Computed values

At the vdW-DF-cx level, Ca2InNi2 (Immm) shows an energy of formation of -0.29 eV/atom. According to r²SCAN, rhombohedral InGa6Sb5As2 (R3m) has an energy of formation of -0.27 eV/atom. According to r2SCAN+D4, rhombohedral Ba4SrTe5 (R-3m) (remark: doubtful: it includes the strain energy of another functional's geometry) has an energy of formation of -2.10 eV/atom. According to HSE, trigonal Ge2S2SeTe (P3m1) (remark: doubtful: it includes the strain energy of another functional's geometry) has an energy of formation of -0.07 eV/atom. According to revTPSS, AuNiP (P4/nmm) has an energy of formation of -0.07 eV/atom. At the GGA-PBEsol level, HgGa4P4S (R3m) shows an energy of formation of -0.37 eV/atom. At the GGA-PBEsol level, Rb6OTe2 (Fm-3m) shows an energy of formation of -1.01 eV/atom. At the AM05 level, tetragonal PdInSb (P4/nmm) shows an energy of formation of -0.35 eV/atom.